wurtzite ZnO in P63mc, N on O's site next to interstitial Li, charge 0, Cs symmetry, atom: the defect's Li, with 2 O, 1 N and 6 Zn as neighbours by r2SCAN -> largest eigenvalue of the on-site force-constant matrix (all other atoms held fixed) 8.01 eV/Å², on-site force constant along the intermediate principal axis (all other atoms fixed) 6.92 eV/Å², smallest eigenvalue of the on-site force-constant matrix with all other atoms held fixed 4.28 eV/Å²
orthorhombic (Pca2_1) Hf0.5Zr0.5O2(001) ferroelectric capacitor with Mo(110) electrodes at zero bias, monodomain ferroelectric 10 cation layers thick, bcc Mo strained to be commensurate with it, ordered cation sublattice, sharp interfaces, zero of polarization at cubic fluorite by RPBE on r2SCAN+rVV10 geometries (remark: the same calculation in r2SCAN+rVV10 missed its lab check; includes any change in the interface's bonding) -> electron barrier change ΔΦ_n upon polarization switching (away from the electrode minus toward it) 0.11 eV
Ru(C6H6)(tmm) adsorbed on Ru(0001) precovered with 3.1 tmm per nm², 1.59 nm² cell, tmm: trimethylenemethane by RPBE//rev-vdW-DF2 (remark: the same calculation in rev-vdW-DF2 missed its lab check on clean surfaces; it binds differently on the clean surface) -> change in adsorption energy relative to the clean surface (positive = weaker binding) 0.15 eV
clean (001) surface of GaAs in the c(4×4)β structure, neutral Mg atom on Ga's site, A = 1.28 nm² per surface cell by r2SCAN+rVV10 (remark: this method missed its lab check; may include the trapping of the dopant's carrier) -> subsurface segregation energy from the ninth to the third atomic plane (negative if favourable) -0.48 eV, ΔE(9→5) for segregation between atomic layers (negative if favourable) -0.08 eV, ΔE(9→7) for segregation between atomic layers (negative if favourable) -0.03 eV
amorphous In-Ga mixed oxide with a molar In-to-Ga ratio of 2:1, Ga atom (neighbours O at 1.80, 1.84, 1.86 and 1.94 Å; nearest metal In at 3.11 Å; 3.66 Å from the defect) at an O vacancy (charge +2; the missing O was bonded to 4 In; nearest metals In at 1.8 Å, In at 2.3 Å, In at 2.5 Å, In at 2.8 Å and Ga at 3.5 Å) by LAK ΔSCF on r2SCAN geometries (remark: not checked against measurements; a learned potential made the glass; includes a lasting rearrangement of the glass; without the cell's charged background, about 0.2 eV higher per unit of positive charge) -> Ga 2p core-level binding energy shift relative to the Ga average in the defect-free film 0.25 eV
corundum (Al2O3), N–vacancy defect pair (N_O–Vac_O), spin magnetic moments of 1 and 0 μB in charge states +2 and +1, respectively, metastable in charge state +1 by r2SCAN (remark: such energies were too low in their lab check) -> vertical optical emission energy, conduction band to defect, charge +2 before capture 4.36 eV, vertical photoionisation energy for hole release from charge state +2 2.79 eV
gaseous iBu, name: isobutyl radical by binary-encounter-Bethe (BEB) theory on G0W0 levels//ωB97X-D3(BJ) (remark: this method missed its lab check) -> peak electron-impact TICS 11.9 Å²
(101) surface of α-cristobalite SiO2 with 4.9 Q³ silanols/nm², band of the antisymmetric deformation of CH3 bonded to Al (8 modes per cell) at the reacting site after the step O-SiMe3* + Al2Me6 → O-Al2Me5* + SiMe4 (earlier: SiMe3(NMe2) binds at O-H and loses NMe2 as HNMe2), in-plane cell area of 1.6 nm² by PBEsol (remark: not checked against measurements; the product may have lower forms; rough, from few k-points) -> in-plane infrared intensity I_x + I_y per cell 10 km/mol
parallel-plate capacitor of wurtzite-type AlN(0001) with both Pt(111) plates grounded, 8 cation planes thick, fcc Pt strained to fit the film, abrupt single-domain model, with 1 N removed and 1 O added for each outermost cation at its top interface by PBEsol on r2SCAN+rVV10 geometries (remark: not checked against measurements; an electrode reconstructed) -> shift in the average of the top and bottom electron barriers on switching the polarization from down to up -0.96 eV, energy difference between polarization states (up minus down) 1.04 J m-2
orthorhombic Bi2O9SrTa2 in Cmc21, no. 36, Ag at an interstitial site by r2SCAN (remark: the spin is unsure; a lower state may be missing) -> no. of unpaired electrons for defect charge +3 0.0, no. of unpaired electrons for defect charge +2 1, no. of unpaired electrons for defect charge +1 0.0, local magnetic moment on the Ag atom in charge state +2, within its PAW sphere 0.34 μB
3C-CSi, N–H defect pair (N_C–H_i), 3C polytype, charge 0, C2v symmetry, local vibrational mode: the 2nd highest of 4 by r2SCAN -> harmonic frequency shift on replacing the defect's hydrogen with deuterium -389.1 cm^-1, harmonic isotopic frequency ratio ω_H/ω_D (D substituted for the H atom of the defect) 1.364, isotopic shift in harmonic frequency on replacing the defect's ¹⁴N with ¹⁵N -1.9 cm^-1
dimerized Si(100) (2×1) with a single Br chemisorbed on every dimer atom, one impact of a neutral 25 eV Kr atom, normal incidence, impact parameter 0.93 Å to Br (2.1 Å above the top) and 0.70 Å to Si (at the top), slab at 0 K, depths below the host's highest atom, negative above it by r2SCAN molecular dynamics (remark: one trajectory, not a mean) -> projectile depth at 69.5 fs -2.63 Å, projectile depth at 106.9 fs -2.02 Å, projectile depth at 190.9 fs -1.60 Å, projectile depth at 307.9 fs -3.06 Å, projectile depth at 373.9 fs -4.32 Å